Calculated properties

At the r2SCAN level, the (10-17) surface of Ba3Tb4O9 [R32] shows a surface energy σ of 1.0 J m-2.

According to r2SCAN, AlB2-type LuB<sub>2</sub> has an elastic modulus of 415 GPa.

At the a thermal average over PBEsol's bands (fitted to HSE06's) level, TmTh<sub>2</sub>Pt<sub>2</sub>AgSn<sub>3</sub> [P3m1, no. 156] (carriers: holes) shows a hole conductivity effective mass (HSE06 bands) of 0.436 m₀.

At the isotropic Eliashberg theory in r2SCAN level, ErPtGa<sub>5</sub> [P4/mmm, no. 123] shows a r2SCAN superconducting transition temperature from isotropic Eliashberg theory of 1.8 K.

According to r2SCAN, of the electrons alone, at long wavelengths, Pb3GeS4 [Pm] has a birefringence δ of 0.336 and a refractive index (RI) of 3.266.

According to r2SCAN, quasi-harmonic to first order, α-TbB<sub>3</sub>O<sub>6</sub> has a mean linear thermal expansion coefficient at 300 K from r2SCAN of 8.2 ppm/°C, a mean linear CTE (300–1000 K, r2SCAN) of 9.6 ppm/°C, a mode-averaged Grüneisen parameter at 300 K calculated with the r²SCAN functional of 1.18, a (∂P/∂T)_V at 300 K (r2SCAN) of 2.86 MPa/K, an axial thermal expansivity along a at T = 300 K from r²SCAN of 1.5 ppm/°C and a coefficient of thermal expansion α<sub>b</sub> in the b direction at 300 K calculated with r2SCAN of 9.1 ppm/°C.

At the r2SCAN, from the optical spectrum level, Nd<sub>14</sub>Cu<sub>2</sub>P<sub>6</sub>S<sub>7</sub> [P6<sub>3</sub>/mmc, no. 194] shows an ω<sub>p</sub>,intra of 3.32 eV.

At the r2SCAN level, MgNi2Ge [Fm-3m] (spin-orbit: if heavy) shows a r2SCAN electron-phonon resistivity at 300 K in the lowest-resistivity direction, including any SOC correction of 14.82 μΩ·cm, a maximum-to-minimum directional resistivity ratio from r2SCAN with any spin-orbit coupling correction of 1.00, a phonon-limited resistivity at 77 K from the Ziman formula (r2SCAN, including any spin-orbit correction) of 2.92 μΩ·cm, a (1/ρ)(dρ/dT) of the phonon-limited resistivity at 300 K in r2SCAN with any SOC correction of 0.348 % per K, a Drude relaxation time at 300 K (r2SCAN, with any spin-orbit correction) of 7.9 fs and a plasma energy ħω_p calculated with r2SCAN, including any SOC shift of 6.48 eV.

At the r2SCAN level, RbHfON [Pbca] shows a volume of 20 Å³/atom.

At the AMSET without the carriers' screening of phonons (r2SCAN's bands fitted to HSE06's, with spin-orbit coupling) level, L21 Fe<sub>2</sub>TaAl (temperature: 300, bands: hse06, carriers: electrons, doping: 19) shows a μ<sub>n</sub> at 300 K from AMSET of 735 cm2/V·s, an AMSET-calculated n-type mobility at 300 K along the axis with the second-highest mobility of 735 cm2/V·s, a POP share of the total electron scattering rate at 300 K (pure crystal) of 99 %, a polar optical phonon scattering rate of electrons in the pure crystal at 300 K of 8.1 per ps, a μ<sub>e</sub> (n = 10¹⁹ cm⁻³, 300 K, AMSET) of 423 cm2/V·s and a σ (AMSET, n<sub>e</sub> = 10¹⁹ cm⁻³, T = 300 K) of 678 S/cm.

According to r2SCAN, LaPt4Ag [F-43m] has an elastic shear modulus of 66 GPa and an elastic modulus of 175 GPa.

At the r2SCAN level, ZnRh2Se4 [Fd-3m] shows an elastic shear modulus of 39 GPa and an elastic modulus of 104 GPa.